First-principles data

Rb2CuSbCl6 in P-3m1, no. 164; RPBE+U; calculated smallest direct gap: 2.672 eV
BeZnSeTe in P3m1, +3% biaxial strain in the (0001) plane, other dimensions held; HSE06@PBE; calculated smallest direct gap: 2.058 eV
InGaO3 in I4/mcm, at 12 GPa; PBE; calculated smallest direct gap: 0.595 eV [measured: InGaO3 (β-Ga2O3 type, C2/m) at ambient pressure: band gap 3.3 eV (approximate)]
CdZn2SeTe2 in Cm, no. 8, +1.2% equibiaxial strain in (010); revTPSS; calculated smallest direct gap: 0.779 eV